Simulation summary

With r2SCAN, we obtain for trigonal Cd$_7$HgSe$_7$Te (P3m1) a computed gap between the highest occupied and lowest unoccupied levels of 0.179 eV.